crystal & system & method & remark & result \\
\hline
hydroxylated α-Al2O3 (0001) with a bridging OH density of 15.3 nm⁻² & reaction O-H* + Al2Cl6 → O-Al2Cl5* + HCl (first ligand exchange), cell area 1.37 nm² & r2SCAN+rVV10 & this method missed its lab check on barriers; a barrierless path may exist; a higher saddle may lie on the way; other bonds change too & reverse barrier from the adsorbed products 0.59 eV \\
otherwise H-terminated Si(110) & reaction SnH3* + H* → SnH2* + H2(g) (elimination from an adsorbed fragment; the group's H leaves with the other site's H) at two bonded surface atoms (Ge-SnH3 and Ge-H), cell area 1.25 nm² & HSE06-D3(BJ)//r2SCAN+rVV10 with a ωB97M-V cluster correction & not checked against measurements; the path's product lies well above the lowest & reverse barrier from the adsorbed products 0.40 eV \\
a Ge dangling bond (backed by two Si and one Ge) near the interface of SiO2 on relaxed Si0.25Ge0.75(001) & 0.9 Å into the Si0.25Ge0.75 from interface 1, total charge 0, reaction: Ge-H → H in one of that atom's back bonds & r2SCAN & one path at one site in one model; the products have a lower arrangement; the same calculation in HSE06 missed its lab check & reverse barrier 0.18 eV; ΔE = E_final − E_initial 1.37 eV \\
α-cristobalite SiO2(101) with 4.9 single Si-OH groups per nm² & reaction O-SiH2(NEt2)* + H2O + H2O → O-SiH2(OH)* + HNEt2 + H2O (co-reactant's ligand exchange; following O-H* + SiH2(NEt2)2 → O-SiH2(NEt2)* + HNEt2; the grafted Si is bonded to one O of the surface), 1.63 nm² supercell & rev-vdW-DF2//r2SCAN+rVV10 & r2SCAN+rVV10 missed its lab check on barriers; a higher saddle may lie on the way & backward barrier, largest climb from a minimum to a saddle 0.97 eV \\
clean Ge(111)-2x2, adatom model & reaction PH2C(CH3)3(g) → PH2* + C(CH3)3* (dissociative adsorption; PH2 goes to the Ge rest atom and C(CH3)3 to the Ge adatom) at an adatom and the nearest rest atom (bare Ge and bare Ge), 1.66 nm² supercell & r2SCAN+rVV10 & this method missed its lab check on barriers; other bonds change too & reverse barrier 1.88 eV \\
(0001) surface of β-Si3N4 with 6.0 NH2 nm⁻² and 6.0 NH nm⁻² & etch step (*N)SiF3 + HF(g) + HF(g) → *NH + HF(g) + SiF4(g) (HF breaking the last Si-N back bond, with a second HF as the proton's relay; once the site has reacted with 2 HF; the site also has a dative bond), 1.50 nm² supercell & r2SCAN+rVV10 & this method missed its lab check on barriers; a higher saddle may lie on the way; a lower path may exist; the reference surface relaxed to a lower form; the saddle covers only a later part of the step; the saddle covers only part of the step & reverse barrier from the adsorbed products 2.42 eV \\
a Si dangling bond (backed by three Si) near the interface of SiO2 on Si0.75Ge0.25(001) strained to Si & 0.8 Å into the Si0.75Ge0.25 from interface 2, total charge +1, reaction: Si-F → bare Si + F in a nearby bond & HSE06 & one path at one site in one model; the products have a lower arrangement; not checked against measurements & reverse barrier 0.91 eV \\
a regular Si-N bond near the interface of nitrided SiO2 on the polar faces of 4H-SiC & 0.3 Å into the amorphous SiO2 from interface 1, the Si face, (0001), of 4H-SiC against nitrided SiO2, total charge 0, reaction: Si-N + HF → Si-F + H-N & r2SCAN & one path at one site in one model; an end point may not be fully relaxed; more than one step, with one saddle converged; not checked against measurements & reverse barrier 0.82 eV \\
O vacancy near the SiO2/Si0.5Ge0.5(001) interface, with Si0.5Ge0.5 strained to Si & 0.9 Å into the Si0.5Ge0.5 from interface 1, total charge 0, reaction: Si-Si + HF → Si-F + H-Si & RPBE & one path at one site in one model; not checked against measurements & reverse barrier 2.05 eV \\
a Si dangling bond (backed by three O) near the interface of SiO2 on Si(001) & 3.1 Å into the amorphous SiO2 from interface 1, total charge 0, reaction: Si• + H2O → Si-OH + H & HISS & one path at one site in one model; the bonds that change differ from those named; the released atom ends up bonded, not free; not checked against measurements & reverse barrier 1.81 eV \\
uncovered Ti(0001) surface & reaction AlMe3 → AlMe2* + Me* (dissociative adsorption), 1.19 nm² supercell & rev-vdW-DF2//r2SCAN+rVV10 & r2SCAN+rVV10 missed its lab check on barriers; its electronic state is in doubt; other bonds change too; r2SCAN+rVV10's magnetism here may be an artefact & reverse barrier 1.07 eV \\
Mo(110) at a terrace loading of 3.6 Cl/nm² & etch step *MoO2Cl + *Cl → MoO2Cl2(g) (the Mo is an adatom, and takes Cl from the terrace), 1.12 nm² supercell & rev-vdW-DF2//r2SCAN+rVV10 & not checked against measurements & reverse barrier from the adsorbed products 0.05 eV \\
GaN(0001), with OH on three in four of the top Ga atoms and H2O on the rest & reaction O-H* + Ti(NMe2)4 → O-Ti(NMe2)3* + HNMe2 (first ligand exchange), 1.05 nm² cell & rev-vdW-DF2//r2SCAN+rVV10 & r2SCAN+rVV10 missed its lab check on barriers; a higher saddle may lie on the way; other bonds change too; the polar slab has an unscreened field; the saddle covers only a later part of the step; the saddle covers only part of the step; the saddle may be that of another motion & reverse barrier from the adsorbed products 0.39 eV \\
an As dangling bond (backed by one As, one Ga and one In) near the interface of Al2O3 on As-terminated In0.5Ga0.5As(001) & 1.3 Å into the In0.5Ga0.5As from interface 1, the upper As-terminated (001) face of In0.5Ga0.5As against Al2O3, total charge 0, reaction: As• + NH3 → As-NH2 + H & r2SCAN+rVV10 & one path at one site in one model; the released atom ends up bonded, not free; an end point may not be fully relaxed; may include a change elsewhere in the stack; more than one step, with one saddle converged; the path dips below its end; not checked against measurements & reverse barrier 0.60 eV \\
clean InAs(111)B-2×2 & reaction Ga(C2H5)3(g) → Ga(C2H5)2* + C2H5* (dissociative adsorption) at two atoms of one trimer (bare As and bare As), 1.92 nm² cell & RPBE//r2SCAN+rVV10 & r2SCAN+rVV10 missed its lab check on barriers; other bonds change too & reverse barrier 0.51 eV \\
monoclinic ZrO2(-111) hydroxylated with 2.3 terminal and 2.3 bridging OH plus 2.3 H2O per nm² & etch step *Zr + *OH + HF(g) + NH3(g) → *Zr-F + H2O(g) + NH3(g) (HF turning OH into H2O, with NH3 as the proton's relay), cell area 1.33 nm² & RPBE//r2SCAN+rVV10 & not checked against measurements; a higher saddle may lie on the way; the product is barely a minimum; the saddle covers only a later part of the step; the saddle covers only part of the step & reverse barrier from the adsorbed products 0.05 eV \\
an O vacancy near the interface of SiO2 on the polar faces of GaN & 3.0 Å into the amorphous SiO2 from interface 1, the Ga face, (0001), of GaN against SiO2, total charge +1, reaction: Si-H-Si → Si-Si + H on a nearby anion & HISS & one path at one site in one model; the products have a lower arrangement; not checked against measurements & reverse barrier 1.84 eV; ΔE = E_final − E_initial 0.68 eV \\
Ru(10-10) with 1.1 F per nm² on its terrace & etch step *RuO2F + *F → RuO2F2(g) (the Ru is an adatom, and takes F from the terrace), 0.92 nm² cell & rev-vdW-DF2//r2SCAN+rVV10 & not checked against measurements; a higher saddle may lie on the way; its electronic state is in doubt; r2SCAN+rVV10's magnetism here may be an artefact & reverse barrier from the adsorbed products 0.21 eV \\
otherwise clean InN(10-10) surface & reaction OH* + H* → O* + H2(g) (elimination from an adsorbed fragment; the group's H leaves with the other site's H) at two bonded surface atoms (In-OH and N-H), 1.61 nm² supercell & HSE06-D3(BJ)//r2SCAN+rVV10 & not checked against measurements; a spin crossing wasn't calculated; its electronic state is in doubt; the path's product lies well above the lowest; the surface rearranged as it relaxed & reverse barrier from the adsorbed products 0.32 eV \\
germanium dangling bond back-bonded to three germanium atoms near the interface of Al2O3 with Ge(001) & 0.7 Å into the Ge from interface 1, the upper (001) face of Ge against Al2O3, total charge 0, reaction: Ge-H + H′2 → Ge-H′ + HH′ & r2SCAN & one path at one site in one model; an end point may not be fully relaxed; more than one step, with one saddle converged; HSE06 and r2SCAN have different tops; not checked against measurements & reverse barrier 0.88 eV \\
Si(100)-(2×1), with one H on each dimer atom & etch step H2O2(g) → H2O (near the surface, with no covalent bond to it) + O (on the site's neighbour Si and a further Si), with the surface's Si-Si parted (the first reaction of H2O2 near the Si-Si back bond of (*Si)2(*SiH)SiH; biaxially strained by -2%), 1.14 nm² cell & rev-vdW-DF2//r2SCAN+rVV10 & r2SCAN+rVV10 missed its lab check on barriers; a structure isn't fully relaxed; another bond may react more easily & reverse barrier 2.80 eV \\